Computed values

With MACE-MPA-0 (machine-learned potential), we obtain for Sr2TiNbO6 [P4/mmm] (+0.8% uniaxial strain along [100]) a volume of 13.0 Å³/atom.
Calculations on 2H-MoTe2 [P63/mmc] (+2% biaxial strain in the (0001) plane) with rev-vdW-DF2 yield a strain normal to the (0001) plane of -1.037 %.